First-principles data

1. GaAlO3 (space group R3c), -0.75% biaxial strain in the (0001) plane: PET-OMat-S+D3(BJ) (machine-learned potential) ΔE vs. the undeformed cell 1.660 meV atom⁻¹, average in-plane normal stress (+ tensile, − compressive) -3.757 GPa
2. Mo2W2S3Te5 (space group Pm), ε_[100] = +1.5%, uniaxial: PET-MAD-S 1.6+D3(BJ) (machine-learned potential) ΔE vs. the undeformed cell 2.113 meV atom⁻¹, uniaxial stress (+ tensile, − compressive) 1.964 GPa
3. GaIn3Se3S (space group P3m1), under biaxial strain of -3% in the (0001) plane: DFT (LDA) ΔE vs. the undeformed cell 14.80 meV atom⁻¹, average in-plane normal stress (+ tensile, − compressive) -3.145 GPa
4. GeSiO4 (space group Cmmm), under biaxial strain of +2% in the (001) plane: rigid-ion Morse (force field) ΔE vs. the undeformed cell 9.523 meV atom⁻¹, average in-plane normal stress (+ tensile, − compressive) 8.101 GPa
5. Zn4CdSe5 (space group I-4m2), -3% biaxial strain parallel to (100), zero out-of-plane strain: Stillinger-Weber (force field) ΔE vs. the undeformed cell 19.76 meV atom⁻¹, average in-plane normal stress (+ tensile, − compressive) -4.793 GPa
6. merenskyite (palladium ditelluride), under biaxial strain of +0.8% in the (0001) plane: MACE-MPA-0 (machine-learned potential) ΔE vs. the undeformed cell 0.995 meV atom⁻¹, average in-plane normal stress (+ tensile, − compressive) 0.780 GPa
7. AlInSc2O6 (space group R3), under biaxial strain of -2% in the (0001) plane: DFT (r2SCAN) ΔE vs. the undeformed cell 12.09 meV atom⁻¹, average in-plane normal stress (+ tensile, − compressive) -8.705 GPa
8. MnCoSn2 (space group Fm-3m), -2.4% biaxial strain in the (111) plane, other dimensions held: DFT (PBEsol) (remark: not the ground state; doubtful) ΔE vs. the undeformed cell -8.198 meV atom⁻¹